h-BN-like ZnO with 4.17% Ce and 4.17% compensating vacancies on the cation sublattice, constrained to be planar, no applied stress, one SQS realization with cell contents Zn44Ce2O48; DFT (PBEsol) (remark: not checked against measurements); a lattice parameter 3.423 Å; c 4.488 Å